Computed values

Compound, Space group, Method, Result
Hf6RhBi2, P-62m, DFT-r2SCAN, mean Bader atomic volume of hafnium 18.3 Å³; mean Bader atomic volume of rhodium 25.1 Å³; mean Bader atomic volume of bismuth 30.7 Å³
ordered Cs1.5Rb0.5AuAs, #6, r²SCAN+rVV10, mean Bader atomic volume of cesium 37.1 Å³; mean Bader atomic volume of rubidium 29.4 Å³; mean Bader atomic volume of gold 32.0 Å³; mean Bader atomic volume of arsenic 36.2 Å³